According to r2SCAN+rVV10, NbCuSiSb [P4/nmm] has a magnetic moment per atom of 0.0 μB/atom.
At the G₀W₀@r2SCAN, before the exciton level, Ca3Nb4O12F2 [R-3m] shows a computed G0W0 band gap without excitonic effects of 4.43 eV.
According to r2SCAN+U, Cs4Mn3(AsF6)F9 [Cmcm] has a max. atomic moment of 4.24 μB and a volume magnetization μ_0M of 0.00 T.
According to r2SCAN meta-GGA, the (107) facet of MnZn2 [I4/mmm] has a surface formation energy of 1.3 J/m2.
At the r2SCAN+U level, α′-NaV2O5 shows a formation energy of -2.4 eV per atom.
At the r2SCANh level, TlGaO3 [P63/mmc] shows a volume of 12 Å3/atom.
At the r2SCAN+rVV10 level, MoS [Pm] shows a volumetric mass density of 6.21 g cm⁻³, an E_compound − E_competing phases of 42 meV/atom, a cohesive energy of 5.24 eV per atom and a DOS at the Fermi level of 0.14 per eV per atom.
At the PET-MAD, harmonic, on a structure that the potential relaxed and DFT didn't level, HfO(C2O4) [C2/c] shows a wavenumber of the lowest-lying q = 0 optical phonon computed with an ML potential (negative for an unstable mode) of 53 cm^-1, a highest zone-centre mode wavenumber from an ML force field neglecting LO/TO splitting of 1655 cm^-1, a minimum phonon frequency over cell-doubling q-points with a machine-learned interatomic potential (negative values denote imaginary frequencies) of 13 cm^-1, a most negative phonon frequency (MLIP, 0 if no imaginary modes) of 0 cm^-1, a maximum phonon frequency (machine-learning potential) of 1738 cm^-1 and a mean phonon frequency ⟨ω⟩ (MLIP) of 570 cm^-1.
According to r2SCAN meta-GGA, MgFe4P2 [Pnnm] has a formation energy of -0.3 eV per atom.
At the r2SCAN+rVV10 level, Ta2WO7 [C2/m] (remark: the magnetic order is undecided) shows a magnetic moment per atom of 0.1 μB/atom.
According to r2SCAN+U, by a search for non-collinear orders, CuBeO2 [P42/mmc] has a net magnetic moment (non-collinear calculation) of 0.00 μB per formula unit.
According to r2SCAN meta-GGA, BaTcO3 [Pm-3m] has a formation energy of -2.4 eV per atom.